- tetragonal MoWTa(110) surface in I4mm, no. 107, slab thickness = 13.5 Å: DFT (LDA) N(E) within ~0.2 eV of EF 0.628 states/eV per atom